DFT results

Compound & Space group & Case & Functional & Remark & Result \\
\hline
BaZnPt2O6 & Amm2 & - & DFT-PBEsol & - & lowest q = 0 optical phonon frequency ν$_{opt}$ (minus sign if imaginary) 80.75 cm^-1 \\
AlInS$_6$Zn$_3$ & R3m & - & PET-OMAD-S+D3(BJ) (machine-learned potential) & - & lowest q = 0 optical phonon frequency ν$_{opt}$ (minus sign if imaginary) 30.98 cm^-1 \\
AlAs$_4$Ga$_2$In & I$\bar{4}$2m & - & DFT-PBEsol & - & lowest q = 0 optical phonon frequency ν$_{opt}$ (minus sign if imaginary) 65.39 cm^-1 \\
Ga5PAsSb3 & R3m & +0.8% biaxial strain in the (10-10) plane & DFT-PBEsol & - & lowest q = 0 optical phonon frequency ν$_{opt}$ (minus sign if imaginary) 34.62 cm^-1 \\
AgCs$_3$K$_2$Sb$_2$ & R$\bar{3}$m & under biaxial strain of -4.5% in the (0001) plane, other dimensions fixed & hybrid DFT (HSE06) & - & lowest q = 0 optical phonon frequency ν$_{opt}$ (minus sign if imaginary) 42.10 cm^-1 \\
HfSeTe & C2/m & - & r2SCAN+rVV10 & - & lowest q = 0 optical phonon frequency ν$_{opt}$ (minus sign if imaginary) 57.09 cm^-1 \\
CdI2-type GeTe$_2$ & - & - & rVV10 & - & lowest q = 0 optical phonon frequency ν$_{opt}$ (minus sign if imaginary) 98.31 cm^-1 \\
FeLaSr & Cmcm & - & hybrid DFT (HSE06) & doubtful: it relaxed to a cell whose proportions differ from the given one's by over 8% & lowest q = 0 optical phonon frequency ν$_{opt}$ (minus sign if imaginary) -115.0 cm^-1 \\
Pd2CuSn & I4/mmm & -3% biaxial strain in the (010) plane & hybrid DFT (HSE06) & - & lowest q = 0 optical phonon frequency ν$_{opt}$ (minus sign if imaginary) 96.46 cm^-1 \\
Al$_3$Ca$_3$In$_2$Zn & P$\bar{6}$2m & - & DFT-PBEsol & - & lowest q = 0 optical phonon frequency ν$_{opt}$ (minus sign if imaginary) 88.51 cm^-1; phonon-induced electrical resistivity parallel to the basal plane at 300 K 36.07 μΩ-cm; phonon-limited resistivity along the c axis at 300 K 19.28 μΩ-cm; electron-phonon coupling constant λ 0.334; electronic MFP λ$_e$ (T = 300 K) 8.090 nm \\
CdIn2Te4 & I4/m & - & DFT (LDA) & - & lowest q = 0 optical phonon frequency ν$_{opt}$ (minus sign if imaginary) 40.26 cm^-1 \\
Al$_2$As$_5$BGaIn & Cm & - & DFT-PBEsol & - & lowest q = 0 optical phonon frequency ν$_{opt}$ (minus sign if imaginary) 48.52 cm^-1 \\
ordered Ga$_{0.75}$Al$_{0.25}$N & Cm & - & MACE-MPA-0 (machine-learned potential) & - & lowest q = 0 optical phonon frequency ν$_{opt}$ (minus sign if imaginary) 85.46 cm^-1 \\
WPtAgAl & F-43m & - & BLYP & - & lowest q = 0 optical phonon frequency ν$_{opt}$ (minus sign if imaginary) 81.32 cm^-1 \\
Br$_6$CdTi & R$\bar{3}$ & - & DFT (r2SCAN) & - & lowest q = 0 optical phonon frequency ν$_{opt}$ (minus sign if imaginary) 38.49 cm^-1; average ε$_∞$ 5.926; directionally averaged long-wavelength refractive index 2.434 \\
Pb$_3$S$_4$Sn & R$\bar{3}$m & P = 4 GPa & DFT-PBEsol & - & lowest q = 0 optical phonon frequency ν$_{opt}$ (minus sign if imaginary) 46.71 cm^-1 \\
Ag$_4$I$_5$Na & I4/mmm & - & DFT (r2SCAN) & - & lowest q = 0 optical phonon frequency ν$_{opt}$ (minus sign if imaginary) 19.68 cm^-1; average ε$_∞$ 5.665; directionally averaged long-wavelength refractive index 2.380 \\
CaI$_6$RbSb & P312 & biaxial ε$_∥$ = -0.75%, (0001) plane & SG4 & - & lowest q = 0 optical phonon frequency ν$_{opt}$ (minus sign if imaginary) 15.58 cm^-1 \\
BCaN$_3$Sr$_2$ & P4/mmm & - & BEEF-vdW & - & lowest q = 0 optical phonon frequency ν$_{opt}$ (minus sign if imaginary) -50.64 cm^-1 \\
CaMoO$_4$ & P4/nbm & - & DFT-PBEsol & - & lowest q = 0 optical phonon frequency ν$_{opt}$ (minus sign if imaginary) 64.37 cm^-1 \\
Sc2PbSnO6 & R3 & +3% biaxial strain in the (0001) plane, other dimensions held & DFT-PBEsol & - & lowest q = 0 optical phonon frequency ν$_{opt}$ (minus sign if imaginary) 67.61 cm^-1 \\
Bi4Te3S3 & Pmn21 & +1.5% shear strain between [010] and [100] & rVV10 & - & lowest q = 0 optical phonon frequency ν$_{opt}$ (minus sign if imaginary) 11.11 cm^-1 \\
HfMoZnZr & P4mm & - & DFT-PBEsol & - & lowest q = 0 optical phonon frequency ν$_{opt}$ (minus sign if imaginary) 97.07 cm^-1; phonon-induced electrical resistivity parallel to the basal plane at 300 K 25.16 μΩ-cm; phonon-limited resistivity along the c axis at 300 K 39.36 μΩ-cm; electron-phonon coupling constant λ 0.622; electronic MFP λ$_e$ (T = 300 K) 3.803 nm \\
AgKSe & P4/nmm & applied [001]–[110] shear of +5.4% & DFT-PBEsol & - & lowest q = 0 optical phonon frequency ν$_{opt}$ (minus sign if imaginary) 43.09 cm^-1 \\